Crystal, Space group, Theory, Remark, Highest optical phonon frequency at Γ [cm^-1]
In4BN2Sb3, R3m, r2SCAN, without LO-TO splitting, 1045
Ga3InN4, R3m, PBEsol, without LO-TO splitting, 709